{"formula": "decomposition of adsorbed SiH2Cl2 to adsorbed SiHCl2 and adsorbed H on silicon-terminated TiSi(210) (indexed with b < c < a)", "xc": "r²SCAN+rVV10//rev-vdW-DF2", "remark": "not checked against measurements", "ΔE of reaction with adsorbates at infinite separation [eV]": -0.15}
{"formula": "As1 Ga1", "case": "interstitial Al, most stable configuration on the diffusion path", "xc": "DFT-PBEsol", "remark": "the same calculation in r2SCAN missed its lab check", "isotropic elastic dipole in charge state +3 with the Fermi level at the VBM (positive for lattice expansion) [eV]": 11.4}
{"formula": "HF-mediated Si–N bond scission in aqueous solution at a SiF-NH vertex of the Si4(NH)6 cage (silicon nitride cluster model, H on the other vertices)", "case": "3 additional explicit water molecules, 1 M etchant, associative mechanism", "xc": "LC-ωPBE-D3(BJ)/SMD//B3LYP-D4", "remark": "this method missed its lab check; the change with temperature is unreliable; ωB97M-V's Si-N barriers are far below those from measured etch rates", "log10(k_Eyring/s⁻¹) per bond at 80 °C with 1 mol/L etchant": 6.9}
{"formula": "a-SiO2 functionalized with OH at 4.1 groups/nm²", "case": "surface O atom (bonded to Si, and to Si of the adsorbate; 0.4 Å below the adsorbate-free surface's top heavy atom) beside the adsorbed product of the step O-H* + SiMe3Cl → O-SiMe2Cl* + CH4, 0.69 nm⁻² coverage", "xc": "HSE06 ΔSCF on r²SCAN+rVV10 geometries", "remark": "its lab check passed, but had no case like this; one small patch, and a learned potential made the glass; the surface is metastable, as it has a lower form; the product may have lower forms", "binding energy Eb of the oxygen 1s level with respect to the vacuum level of the surface without adsorbates (calibrated to one measured line) [eV]": 538.05, "O 1s core-level shift with respect to the substrate line [eV]": -0.12}
{"formula": "chlorine-passivated silicon (001) surface with 2×1 periodicity", "case": "neutral In atom on Si's site, 2.36 nm² surface cell", "xc": "r²SCAN+rVV10", "remark": "this method missed its lab check", "energy of the atom in the outermost layer relative to the ninth layer [eV]": -0.53, "second-layer (first subsurface layer) segregation energy, referenced to the ninth layer, negative if favourable [eV]": -0.17, "E_seg, 9th → 3rd layer, between dimer rows (negative if favorable) [eV]": -0.33, "segregation energy to the 3rd atomic layer from the 9th, under a dimer row (negative = energetically favored) [eV]": 0.05, "ΔE(9→4) between dimer rows, negative when favorable [eV]": -0.25, "ΔE_seg (L9 → L4, sub-dimer-row site), <0 favourable [eV]": 0.15}
{"formula": "clean (100)-oriented TiN surface", "case": "reaction Ru(tmm)(CO)3 → RuC7H6O3* (in which its C bonds to the surface's N; Ru(tmm)(CO)3 = tricarbonyl(trimethylenemethane)ruthenium), 1.16 nm² supercell", "xc": "r²SCAN+rVV10", "remark": "not checked against measurements", "reaction energy to the adsorbed products, relative to the separated reactants [eV]": -1.32}
{"formula": "gas-phase dissociation Ru(C2Me2)(CO)4⁻ (in loosely held pieces) → Ru(C2Me2)(CO)3⁻ + CO", "case": "C2Me2: 2-butyne", "xc": "ωB97M-V//ωB97X-D3(BJ)", "remark": "not checked against measurements", "ΔE_diss(0 K) [eV]": 0.43}
{"formula": "the aqueous cleavage of the Y-O bond of YCl2(H2O)-OY(OH)2(H2O) (a cluster model of Y2O3) by H2O2 (keeping its O-O bond)", "case": "3 further explicit waters, etchant at 1 mol/L, a path on which the metal first binds the new group", "xc": "ωB97M-V/C-PCM//B3LYP-D4", "remark": "this method missed its lab check; the metal has fewer neighbors than in many solids, so may react far more easily than its film; the metal may hold too few waters; ωB97M-V's barriers on metals are below measured ones; forms with a further bridge, which can be much lower, were left out", "Δ‡G at 25 °C (greatest increase from the reactants or any preceding local minimum) [kJ mol⁻¹]": 56.9, "log10(k_Eyring/s⁻¹) per bond at 25 °C with 1 mol/L etchant": 2.8}
{"formula": "bixbyite In2O3", "sg": "Ia-3", "case": "Fe on In's site, charge +2, spin 3/2, on the In site with 6 O at a mean 2.18 Å, about S6 symmetry, nucleus: Fe with 6 O at 1.91 Å, part of the defect and with the most spin", "xc": "hybrid DFT (HSE06)", "net spin within the atom's Voronoi cell [electrons]": 3.246, "s-orbital spin population in the atom's PAW sphere [electrons]": 0.021, "PAW-sphere p spin population of the atom [electrons]": 0.037, "d-orbital spin population in the atom's PAW sphere [electrons]": 3.168}
{"formula": "exchange reaction SiCl(CH3)3(g) + SiH2Cl2(g) → SiCl2(CH3)2(g) + SiH2ClCH3(g)", "xc": "ωB97X-D3(BJ)", "entropy of activation at 298 K and 1 bar (singlet pathway, from separated reactants) [J/(mol K)]": -189.4, "zero-point energy correction to the activation enthalpy from separated reactants (singlet pathway) [kJ mol⁻¹]": 7.3}
{"formula": "4H-SiC", "sg": "P63mc", "case": "O on C's site next to Si on C's site, 4H polytype, charge 0, C1 symmetry", "xc": "HSE06 at r²SCAN's lattice", "mean O–Si distance (defect O to 2 Si neighbours) [Å]": 1.665}
{"formula": "amorphous Ga2O3", "case": "Ga atom (bonded to 5 O; 2.84 Å from the defect) at interstitial H (charge +1; as a hydroxyl; nearest metals Ga at 2.3 Å, Ga at 2.3 Å, Ga at 2.8 Å, Ga at 2.8 Å and Ga at 3.2 Å)", "xc": "HSE06 on r²SCAN geometries", "remark": "such values missed their lab check; a learned potential made the glass", "⁷¹Ga quadrupole coupling constant (C_Q) [MHz]": -12.2}
{"formula": "freestanding Hf0.5Zr0.5O2 membrane with (011) faces and 8 cation layers, derived from the polar oIII polymorph (Pca2_1)", "case": "1 F⁻ added at the positive polar surface and 1 F replacing O at the negative one per 75 Å², 1×2 in-plane supercell, polar c axis, Hf planes alternating with Zr planes", "xc": "r²SCAN+rVV10", "remark": "not checked against measurements", "average bond length of 4-fold coordinated O at the positive polar surface [Å]": 2.20, "⟨q_Bader⟩ of O_4c at the positive polar surface [e]": -1.36}
{"formula": "bare Co(0001)", "case": "HfCl4 adsorbed on a full inhibitor layer of butanethiol (bound by BuSH → C4H9S* + ½ H2; 6.1 per nm²), less one molecule per cell,, 1.47 nm² cell, gas at 10 Pa", "xc": "transition-state theory on rev-vdW-DF2//r²SCAN+rVV10", "remark": "not checked against measurements; with estimated vibrations", "lg θeq for molecular adsorption at 250 °C, with no reactions considered": -9.8}
{"formula": "Mo", "sg": "Im-3m, no. 229", "case": "under (112)[11-1] shear, all other stress components relaxed", "xc": "RPBE", "remark": "the same calculation in r2SCAN missed its lab check; in r2SCAN an instability sets in before the peak", "ideal shear strength (first maximum of the true stress) [GPa]": 20.4}
{"formula": "gaseous Ni(OH)2", "case": "name: dihydroxonickel", "xc": "binary-encounter-Bethe (BEB) theory on Hartree-Fock orbitals with an ωB97M-V threshold", "remark": "not checked against measurements; Hartree-Fock's electronic state may differ from DFT's", "Maxwellian EII rate coefficient at kT_e = 2 eV [m³/s]": 6.8e-17, "Maxwellian EII rate coefficient at kT_e = 3 eV [m³/s]": 7.2e-16, "Maxwellian EII rate coefficient at kT_e = 5 eV [m³/s]": 5.7e-15, "Maxwellian EII rate coefficient at kT_e = 10 eV [m³/s]": 3.5e-14}
{"formula": "a-InGaZnO4 (low density, 4.75 g/cc)", "case": "metal atom (of those within 4 Å) whose 1s level changes most at interstitial H (charge +1)", "xc": "LAK on r²SCAN geometries", "remark": "such values missed their lab check; a learned potential made the glass; some sites include a lasting rearrangement of the glass", "average magnitude of C_Q(⁷¹Ga) over 10 such Ga sites [MHz]": 20.4, "smallest magnitude of the ⁷¹Ga quadrupole coupling constant C_Q over 10 sites where the metal is Ga [MHz]": 13.2, "highest gallium-71 quadrupolar coupling magnitude C_Q across 10 sites where the atom is gallium [MHz]": 27.4, "1σ width of the distribution of ⁷¹Ga quadrupolar coupling magnitudes C_Q over 10 sites where that atom is gallium [MHz]": 4.5}
{"formula": "hydrogenated amorphous silicon carbon nitride (SiCN:H) with 39 at.% H (model composition Si36N22C28H54)", "case": "reaction Si-N + HBr → Si-Br + H-N of one molecule with one Si-N bond, avg. over 3 typical bond sites", "xc": "PBE0-D3(BJ) on r²SCAN+rVV10 geometries", "remark": "barely checked against measurements; the glass is a bond-switching model; probably about 0.2 eV too low, to judge by coupled cluster on molecules; many such bonds gave no path; at some sites the molecule is no longer intact at the start", "ETS − E(lowest state of the molecule beside the bond) [eV]": 0.82}
{"formula": "A-type La2O3", "case": "Zn substitutional on La, spin state with total moment 0 μB for defect charge -1 and 1 μB for defect charge -2", "xc": "HISS", "remark": "one charge is never the lowest (negative U); one vibration describes it poorly; from an extrapolated curve; such values missed their lab check", "electron–phonon coupling strength (Huang–Rhys factor) in charge state -2, from the geometry of charge state -1": 63}
{"formula": "adsorbed H2 on the Si0.5Ge0.5(100)-2×1 surface with singly Cl-terminated dimers (one Cl per dimer atom)", "case": "adsorbed as the whole molecule, 0.82 per square nanometre", "xc": "HSE06-D3//r²SCAN+rVV10", "remark": "not checked against measurements; one random arrangement of the alloy", "Ead (negative values indicate attraction to the surface) [eV]": -0.06}
{"formula": "the reaction Nb(CH3)3Cl2(g) + 3 SiH4(g) → NbSi2(s) + SiCl2(g) + 9/2 H2(g) + 3 CH4(g)", "xc": "RPBE//rev-vdW-DF2", "remark": "this method missed its lab check, putting depositions too far uphill", "electronic reaction energy ΔEr [eV]": -3.13, "ΔG_rxn (200 °C, each gas at 1 bar) [eV]": -5.32, "ΔG_rxn (300 °C, each gas at 1 bar) [eV]": -5.78, "ΔG_rxn (400 °C, each gas at 1 bar) [eV]": -6.24}
{"formula": "B at the coincidence interface of Rh(111) with N-terminated WC-type TaN(0001)", "case": "one solute atom per 1.00 nm², matched at 16:13 surface cells, rotated by 13.9°, TaN strained by 1.5% and 1.5%", "xc": "DFT (r2SCAN)", "remark": "not checked against measurements; an idealized interface, with no sites tried inside the TaN; the host has moments that may be an artifact; the fracture surfaces are metastable", "free-surface segregation energy from an interstitial site in bulk Rh (negative if bound), solute on the TaN fracture surface [eV]": -1.22}
{"formula": "gas-phase reaction ReCp(CO)2(py) → ReCp(CO)2 + pyridine", "case": "py: pyridine", "xc": "PBE0-D3(BJ)", "remark": "not checked against measurements", "bond strength as the dissociation enthalpy at T = 298 K [kJ mol⁻¹]": 188.8, "reaction entropy ΔSr (298 K, 1 bar) [J/(mol K)]": 168}
{"formula": "amorphous Si3N4 surface with 4.3 NH2 nm⁻² and 4.3 NH nm⁻²", "case": "reaction Ru(PhEt)(Et-chd) → Ru(PhEt)* + Et-chd (Ru(PhEt)(Et-chd) = (1-ethyl-1,4-cyclohexadiene)(ethylbenzene)ruthenium), 1.16 nm² supercell", "xc": "optB88-vdW//r²SCAN+rVV10", "remark": "not checked against measurements; its edge-sharing tetrahedra may be unusually reactive; one patch of a glass that a learned potential made; the slab has a lower form", "reaction energy to the adsorbed products, relative to the separated reactants [eV]": 0.89, "ΔE, separated reactants → separated products [eV]": 1.62, "by-product desorption energy [eV]": 0.73}